Q: What does DFT-PBEsol give for interfacial diffusion of Cu at the Ru(0001)/TiN(111) coincidence interface with Ti-terminated TiN (16:13 surface unit cells, twist angle 13.9°, in-plane strain in TiN of 0.3% and 0.3%) (remark: the same calculation in r2SCAN missed its lab check; an idealized interface)?
A: The substitutional copper energy relative to the most stable copper state there is 0.00 eV and the energy of the Cu–vacancy complex on Ru sites above the most stable Cu configuration there is 1.70 eV.